With HISS, we obtain for the (100) facet of orthorhombic NbSiC₂ (Pmn2₁) (slab thickness = 9.5 Å) an E_vac − E_F of 4.17 eV.
With DFT (PBEsol), we obtain for the (100) facet of orthorhombic K₂NaI₃ (Immm) (slab thickness = 4.8 Å) an ionisation energy of 5.90 eV.
With r²SCAN+D3(BJ), we obtain for orthorhombic Mg₅SSe₄ (Immm) a theoretical electronic band gap of 2.47 eV.
Calculations on the point defect V_{Al}× (next to 12 Ag) in monoclinic Ag₈Al₃ (C2/m) (33 atoms per supercell) with DFT (r2SCAN) yield a DOS within ~0.4 eV of E_F of 0.274 states/eV per atom.